## TaSiSb [P4/nmm]
DFT-r2SCAN results
phonon-limited resistivity at 300 K along the most conductive direction (r2SCAN): 25.26 micro-ohm cm
resistivity ratio of the least conductive to the most conductive direction at the r2SCAN level: 1.53
electrical resistivity due to phonon scattering at 77 K, calculated with Ziman's formula and the r2SCAN functional: 4.25 micro-ohm cm
phonon-limited temperature coefficient of resistivity α (r2SCAN, 300 K): 0.37 % per K
Drude mean free time of electrons at 300 K from the r2SCAN functional: 27.0 fs
ħω_p (r²SCAN): 2.52 eV

## LuYS2 [R-3m]
DFT-r2SCAN results
phonon-limited resistivity at 300 K along the most conductive direction (r2SCAN): 27.24 micro-ohm cm
resistivity ratio of the least conductive to the most conductive direction at the r2SCAN level: 1.01
electrical resistivity due to phonon scattering at 77 K, calculated with Ziman's formula and the r2SCAN functional: 5.31 micro-ohm cm
phonon-limited temperature coefficient of resistivity α (r2SCAN, 300 K): 0.35 % per K
Drude mean free time of electrons at 300 K from the r2SCAN functional: 4.1 fs
ħω_p (r²SCAN): 6.59 eV

## YTaC2 [R-3m]
DFT-r2SCAN results
phonon-limited resistivity at 300 K along the most conductive direction (r2SCAN): 30.63 micro-ohm cm
resistivity ratio of the least conductive to the most conductive direction at the r2SCAN level: 1.34
electrical resistivity due to phonon scattering at 77 K, calculated with Ziman's formula and the r2SCAN functional: 5.21 micro-ohm cm
phonon-limited (1/ρ)(dρ/dT) at T = 300 K: 0.42 % per K
Drude mean free time of electrons at 300 K from the r2SCAN functional: 11.8 fs
ħω_p (r²SCAN): 3.36 eV

## antifluorite Rh2P
DFT-r2SCAN results
phonon-limited resistivity at 300 K along the most conductive direction (r2SCAN): 3.93 micro-ohm cm
resistivity ratio of the least conductive to the most conductive direction at the r2SCAN level: 1
electrical resistivity due to phonon scattering at 77 K, calculated with Ziman's formula and the r2SCAN functional: 0.51 micro-ohm cm
phonon-limited temperature coefficient of resistivity α (r2SCAN, 300 K): 0.38 % per K
Drude mean free time of electrons at 300 K from the r2SCAN functional: 26.5 fs
ħω_p (r²SCAN): 6.85 eV

## TiRe2 [I4/mmm]
DFT-r2SCAN results
phonon-limited resistivity at 300 K along the most conductive direction (r2SCAN): 9.29 micro-ohm cm
resistivity ratio of the least conductive to the most conductive direction at the r2SCAN level: 1.58
electrical resistivity due to phonon scattering at 77 K, calculated with Ziman's formula and the r2SCAN functional: 1.24 micro-ohm cm
phonon-limited temperature coefficient of resistivity α (r2SCAN, 300 K): 0.38 % per K
Drude scattering time τ at 300 K: 14.0 fs
ħω_p (r²SCAN): 5.76 eV

## CaPt2Zn2 [I4/mmm]
DFT-r2SCAN results
phonon-limited resistivity at 300 K along the most conductive direction (r2SCAN): 8.24 micro-ohm cm
resistivity ratio of the least conductive to the most conductive direction at the r2SCAN level: 1.62
electrical resistivity due to phonon scattering at 77 K, calculated with Ziman's formula and the r2SCAN functional: 2.26 micro-ohm cm
phonon-limited temperature coefficient of resistivity α (r2SCAN, 300 K): 0.347 % per K
Drude mean free time of electrons at 300 K from the r2SCAN functional: 14.6 fs
ħω_p (r²SCAN): 5.50 eV

## LaIr2B2C [I4/mmm]
DFT-r2SCAN results
phonon-limited resistivity at 300 K along the most conductive direction (r2SCAN): 14.06 micro-ohm cm

## LiPd4InSi [P4/mmm]
DFT-r2SCAN results
phonon-limited resistivity at 300 K along the most conductive direction (r2SCAN): 5.06 micro-ohm cm
resistivity ratio of the least conductive to the most conductive direction at the r2SCAN level: 1.92
electrical resistivity due to phonon scattering at 77 K, calculated with Ziman's formula and the r2SCAN functional: 1.23 micro-ohm cm
phonon-limited temperature coefficient of resistivity α (r2SCAN, 300 K): 0.37 % per K
Drude mean free time of electrons at 300 K from the r2SCAN functional: 21.4 fs
ħω_p (r²SCAN): 5.54 eV

## KCu6Se5 [P-4m2]
DFT-r2SCAN results
phonon-limited resistivity at 300 K along the most conductive direction (r2SCAN): 45.47 micro-ohm cm
resistivity ratio of the least conductive to the most conductive direction at the r2SCAN level: 5.01
phonon contribution to the electrical resistivity at 77 K (Ziman formula): 12.63 micro-ohm cm
phonon-limited temperature coefficient of resistivity α (r2SCAN, 300 K): 0.347 % per K
Drude mean free time of electrons at 300 K from the r2SCAN functional: 9.7 fs
ħω_p (r²SCAN): 2.85 eV

## LiCa2Mg3 [P63/mmc]
DFT-r2SCAN results
phonon-limited resistivity at 300 K along the most conductive direction (r2SCAN): 11.35 micro-ohm cm
resistivity ratio of the least conductive to the most conductive direction at the r2SCAN level: 1.13
electrical resistivity due to phonon scattering at 77 K, calculated with Ziman's formula and the r2SCAN functional: 1.67 micro-ohm cm
phonon-limited temperature coefficient of resistivity α (r2SCAN, 300 K): 0.37 % per K
Drude scattering time τ at 300 K: 17.1 fs
ħω_p (r²SCAN): 4.92 eV

## ScCuP2 [P21/m]
DFT-r2SCAN results
phonon-limited resistivity at 300 K along the most conductive direction (r2SCAN): 23.38 micro-ohm cm
resistivity ratio of the least conductive to the most conductive direction at the r2SCAN level: 6.62
electrical resistivity due to phonon scattering at 77 K, calculated with Ziman's formula and the r2SCAN functional: 3.89 micro-ohm cm
phonon-limited (1/ρ)(dρ/dT) at T = 300 K: 0.388 % per K
Drude mean free time of electrons at 300 K from the r2SCAN functional: 13.3 fs
ħω_p (r²SCAN): 3.16 eV

## NaThH4 [P4/mmm]
DFT-r2SCAN results
phonon-limited resistivity at 300 K along the most conductive direction (r2SCAN): 27.33 micro-ohm cm
resistivity ratio of the least conductive to the most conductive direction at the r2SCAN level: 1.41
electrical resistivity due to phonon scattering at 77 K, calculated with Ziman's formula and the r2SCAN functional: 5.26 micro-ohm cm
phonon-limited (1/ρ)(dρ/dT) at T = 300 K: 0.43 % per K
Drude mean free time of electrons at 300 K from the r2SCAN functional: 12.0 fs
ħω_p (r²SCAN): 3.66 eV

## Rb2Pd2TlBi [Pm]
DFT-r2SCAN results
phonon-limited resistivity at 300 K along the most conductive direction (r2SCAN): 38.85 micro-ohm cm
resistivity ratio of the least conductive to the most conductive direction at the r2SCAN level: 18.53
electrical resistivity due to phonon scattering at 77 K, calculated with Ziman's formula and the r2SCAN functional: 18.21 micro-ohm cm
phonon-limited temperature coefficient of resistivity α (r2SCAN, 300 K): 0.338 % per K
Drude mean free time of electrons at 300 K from the r2SCAN functional: 14.7 fs
ħω_p (r²SCAN): 2.07 eV

## ThPd2Si2 [I4/mmm]
DFT-r2SCAN results
phonon-limited resistivity at 300 K along the most conductive direction (r2SCAN): 11.71 micro-ohm cm
resistivity ratio of the least conductive to the most conductive direction at the r2SCAN level: 2.11
electrical resistivity due to phonon scattering at 77 K, calculated with Ziman's formula and the r2SCAN functional: 3.11 micro-ohm cm
phonon-limited temperature coefficient of resistivity α (r2SCAN, 300 K): 0.363 % per K
Drude mean free time of electrons at 300 K from the r2SCAN functional: 11.1 fs
ħω_p (r²SCAN): 4.95 eV

## CaPtH2 [P4/mmm]
DFT-r2SCAN results
phonon-limited resistivity at 300 K along the most conductive direction (r2SCAN): 6.61 micro-ohm cm

## RbCo2As2 [I4/mmm]
DFT-r2SCAN results
phonon-limited resistivity at 300 K along the most conductive direction (r2SCAN): 16.49 micro-ohm cm
resistivity ratio of the least conductive to the most conductive direction at the r2SCAN level: 8.07
electrical resistivity due to phonon scattering at 77 K, calculated with Ziman's formula and the r2SCAN functional: 3.55 micro-ohm cm
phonon-limited temperature coefficient of resistivity α (r2SCAN, 300 K): 0.366 % per K
Drude mean free time of electrons at 300 K from the r2SCAN functional: 22.0 fs
ħω_p (r²SCAN): 3.09 eV

## ZrBe2H [P-6m2]
DFT-r2SCAN results
phonon-limited resistivity at 300 K along the most conductive direction (r2SCAN): 8.37 micro-ohm cm
resistivity ratio of the least conductive to the most conductive direction at the r2SCAN level: 2.35
phonon contribution to the electrical resistivity at 77 K (Ziman formula): 1.18 micro-ohm cm
phonon-limited temperature coefficient of resistivity α (r2SCAN, 300 K): 0.481 % per K
Drude mean free time of electrons at 300 K from the r2SCAN functional: 12.4 fs
ħω_p (r²SCAN): 5.39 eV

## YThAs2 [R-3m]
DFT-r2SCAN results
phonon-limited resistivity at 300 K along the most conductive direction (r2SCAN): 15.46 micro-ohm cm
resistivity ratio of the least conductive to the most conductive direction at the r2SCAN level: 1.22
electrical resistivity due to phonon scattering at 77 K, calculated with Ziman's formula and the r2SCAN functional: 2.89 micro-ohm cm
phonon-limited temperature coefficient of resistivity α (r2SCAN, 300 K): 0.36 % per K
Drude scattering time τ at 300 K: 14.1 fs
ħω_p (r²SCAN): 4.45 eV

## NbZn2Ga [P4/mmm]
DFT-r2SCAN results
phonon-limited resistivity at 300 K along the most conductive direction (r2SCAN): 6.88 micro-ohm cm
resistivity ratio of the least conductive to the most conductive direction at the r2SCAN level: 1.1
phonon contribution to the electrical resistivity at 77 K (Ziman formula): 0.88 micro-ohm cm
phonon-limited temperature coefficient of resistivity α (r2SCAN, 300 K): 0.37 % per K
Drude mean free time of electrons at 300 K from the r2SCAN functional: 27.5 fs
ħω_p (r²SCAN): 5.01 eV

## Ti2SiC [P63/mmc]
DFT-r2SCAN results
phonon-limited resistivity at 300 K along the most conductive direction (r2SCAN): 16.99 micro-ohm cm
resistivity ratio of the least conductive to the most conductive direction at the r2SCAN level: 1.12
electrical resistivity due to phonon scattering at 77 K, calculated with Ziman's formula and the r2SCAN functional: 1.91 micro-ohm cm
phonon-limited temperature coefficient of resistivity α (r2SCAN, 300 K): 0.413 % per K
Drude mean free time of electrons at 300 K from the r2SCAN functional: 12.3 fs
ħω_p (r²SCAN): 4.74 eV

## Sc2PCl2 [P-3m1]
DFT-r2SCAN results
phonon-limited resistivity at 300 K along the most conductive direction (r2SCAN): 18.14 micro-ohm cm
resistivity ratio of the least conductive to the most conductive direction at the r2SCAN level: 107.80
electrical resistivity due to phonon scattering at 77 K, calculated with Ziman's formula and the r2SCAN functional: 2.85 micro-ohm cm
phonon-limited temperature coefficient of resistivity α (r2SCAN, 300 K): 0.39 % per K
Drude mean free time of electrons at 300 K from the r2SCAN functional: 16.2 fs
ħω_p (r²SCAN): 3.34 eV

## ScAsTe [P4/nmm]
DFT-r2SCAN results
phonon-limited resistivity at 300 K along the most conductive direction (r2SCAN): 34.37 micro-ohm cm
resistivity ratio of the least conductive to the most conductive direction at the r2SCAN level: 2.98
electrical resistivity due to phonon scattering at 77 K, calculated with Ziman's formula and the r2SCAN functional: 8.75 micro-ohm cm
phonon-limited temperature coefficient of resistivity α (r2SCAN, 300 K): 0.347 % per K
Drude mean free time of electrons at 300 K from the r2SCAN functional: 4.2 fs
ħω_p (r²SCAN): 5.13 eV

## Th2BeAl2Si [Imm2]
DFT-r2SCAN results
phonon-limited resistivity at 300 K along the most conductive direction (r2SCAN): 19.50 micro-ohm cm
resistivity ratio of the least conductive to the most conductive direction at the r2SCAN level: 1.25
electrical resistivity due to phonon scattering at 77 K, calculated with Ziman's formula and the r2SCAN functional: 2.94 micro-ohm cm
phonon-limited (1/ρ)(dρ/dT) at T = 300 K: 0.39 % per K
Drude mean free time of electrons at 300 K from the r2SCAN functional: 37.9 fs
ħω_p (r²SCAN): 2.42 eV

## LiIrPtAl [F-43m]
DFT-r2SCAN results
phonon-limited resistivity at 300 K along the most conductive direction (r2SCAN): 2.33 micro-ohm cm
resistivity ratio of the least conductive to the most conductive direction at the r2SCAN level: 1
electrical resistivity due to phonon scattering at 77 K, calculated with Ziman's formula and the r2SCAN functional: 0.37 micro-ohm cm
phonon-limited temperature coefficient of resistivity α (r2SCAN, 300 K): 0.38 % per K
Drude mean free time of electrons at 300 K from the r2SCAN functional: 37.6 fs
ħω_p (r²SCAN): 7.47 eV